First-principles data

Si(110):H (1 H on each outermost Si), recoil ejection of SiH from the surface, center-of-mass impulse on SiH along the outward normal, with its Si atom 1.22 Å below the highest atom and 3 Si-Si bonds to the substrate, cell area 1.25 nm², T = 0 K by DFT (r2SCAN) -> mean length of its Si-Si bonds to the surface (before the kick) 2.34 Å, Si-H bond length within the group (before the kick) 1.49 Å, net Bader (AIM) charge on the group in the pre-recoil state -0.07 e